[r²SCAN] SrLaZn2 (P4/mmm, tetragonal): C_abs/V of a small sphere in water (400–700 nm) = 29 μm²/μm³, C_abs/V of a small sphere in water (700–1350 nm) = 6.0 μm²/μm³
[r²SCAN] Pd6Pt2Bi (C2/m, monoclinic): C_abs/V of a small sphere in water (400–700 nm) = 15 μm²/μm³, C_abs/V of a small sphere in water (700–1350 nm) = 3.6 μm²/μm³
[r²SCAN] Pt2Zn3Sn2 (P63/mmc, hexagonal): C_abs/V of a small sphere in water (400–700 nm) = 17 μm²/μm³, C_abs/V of a small sphere in water (700–1350 nm) = 5.9 μm²/μm³
[r²SCAN] YCoGa5 (P4/mmm, tetragonal): C_abs/V of a small sphere in water (400–700 nm) = 9.3 μm²/μm³, C_abs/V of a small sphere in water (700–1350 nm) = 5.1 μm²/μm³
[r²SCAN] Sr2Ir3InGa4 (P-4m2, tetragonal): C_abs/V of a small sphere in water (400–700 nm) = 19 μm²/μm³, C_abs/V of a small sphere in water (700–1350 nm) = 5.3 μm²/μm³
[r²SCAN] AgZnIn2 (Amm2): C_abs/V of a small sphere in water (400–700 nm) = 6.3 μm²/μm³, C_abs/V of a small sphere in water (700–1350 nm) = 1.6 μm²/μm³
[r²SCAN] La3PdGa10 (Pmmm, orthorhombic): C_abs/V of a small sphere in water (400–700 nm) = 13 μm²/μm³, C_abs/V of a small sphere in water (700–1350 nm) = 4.4 μm²/μm³
[r²SCAN] Sc6IrPd5 (Cmmm): C_abs/V of a small sphere in water (400–700 nm) = 29 μm²/μm³, C_abs/V of a small sphere in water (700–1350 nm) = 6.4 μm²/μm³
[r²SCAN] BaAgGaSn2 (I-4m2, tetragonal): C_abs/V of a small sphere in water (400–700 nm) = 14 μm²/μm³, C_abs/V of a small sphere in water (700–1350 nm) = 5.7 μm²/μm³
[r²SCAN] YCd2 (P6/mmm): C_abs/V of a small sphere in water (400–700 nm) = 23 μm²/μm³, C_abs/V of a small sphere in water (700–1350 nm) = 6.8 μm²/μm³
[r²SCAN] TiRh4Ga3 (P4/mmm, tetragonal): C_abs/V of a small sphere in water (400–700 nm) = 9.0 μm²/μm³, C_abs/V of a small sphere in water (700–1350 nm) = 5.5 μm²/μm³
[r²SCAN] Hf3TaGa2 (Fmm2): C_abs/V of a small sphere in water (400–700 nm) = 14 μm²/μm³, C_abs/V of a small sphere in water (700–1350 nm) = 6.0 μm²/μm³
[r²SCAN] Ba2GaSi (Amm2): C_abs/V of a small sphere in water (400–700 nm) = 14 μm²/μm³, C_abs/V of a small sphere in water (700–1350 nm) = 4.7 μm²/μm³
[r²SCAN] PdCu4Sb (F-43m, cubic): C_abs/V of a small sphere in water (400–700 nm) = 18 μm²/μm³, C_abs/V of a small sphere in water (700–1350 nm) = 4.6 μm²/μm³
[r²SCAN] LaIrPdGe2 (P4/nmm, tetragonal): C_abs/V of a small sphere in water (400–700 nm) = 18 μm²/μm³, C_abs/V of a small sphere in water (700–1350 nm) = 6.5 μm²/μm³
[r²SCAN] PrMgSn (I4/mmm, tetragonal): C_abs/V of a small sphere in water (400–700 nm) = 14 μm²/μm³, C_abs/V of a small sphere in water (700–1350 nm) = 6.8 μm²/μm³
[r²SCAN] SrAg2Zn (Cmcm): C_abs/V of a small sphere in water (400–700 nm) = 26 μm²/μm³, C_abs/V of a small sphere in water (700–1350 nm) = 4.1 μm²/μm³
[r²SCAN] HfZrRh (I4mm, tetragonal): C_abs/V of a small sphere in water (400–700 nm) = 13 μm²/μm³, C_abs/V of a small sphere in water (700–1350 nm) = 5.2 μm²/μm³
[r²SCAN] Cs2Au2Cd3 (C2/m, monoclinic): C_abs/V of a small sphere in water (400–700 nm) = 27 μm²/μm³, C_abs/V of a small sphere in water (700–1350 nm) = 5.8 μm²/μm³
[r²SCAN] Hf3VFe4 (P4/mmm, tetragonal): C_abs/V of a small sphere in water (400–700 nm) = 12 μm²/μm³, C_abs/V of a small sphere in water (700–1350 nm) = 5.5 μm²/μm³
[r²SCAN] ScCoRh2B (P4/mmm, tetragonal): C_abs/V of a small sphere in water (400–700 nm) = 11 μm²/μm³, C_abs/V of a small sphere in water (700–1350 nm) = 2.9 μm²/μm³
[r2SCAN+rVV10] monoclinic tantalum(IV) telluride (C2/m, monoclinic): C_abs/V of a small sphere in water (400–700 nm) = 14 μm²/μm³, C_abs/V of a small sphere in water (700–1350 nm) = 7.1 μm²/μm³
[r²SCAN] Cu6Zn2Sn (C2/m): C_abs/V of a small sphere in water (400–700 nm) = 18 μm²/μm³, C_abs/V of a small sphere in water (700–1350 nm) = 2.7 μm²/μm³
[r²SCAN] Cu3Ag (C2/m): C_abs/V of a small sphere in water (400–700 nm) = 30 μm²/μm³, C_abs/V of a small sphere in water (700–1350 nm) = 0.90 μm²/μm³